As1 Bi1 Mn1 Ti1 in P3m1 / MACE-MPA-0 (machine-learned potential) / mean atomic volume: 20.1 A^3/atom
K2 Nb1 O6 Ta1 in P4/mmm / DFT-PBE / mean atomic volume: 13.1 A^3/atom